First-principles data

1. GaAs (F-43m) with Ca on 6.25% of the Ga sites (1.4×10²¹ cm⁻³), periodic array of neutral dopants, at the undoped r2SCAN lattice, site symmetry -43m: r²SCAN (remark: not checked against measurements) interatomic distance from Ca averaged over its first nearest neighbors (1NN) 2.734 Å, off-site displacement of the calcium atom 0.00 Å, mean undoped-host bond length at the substitution site 2.454 Å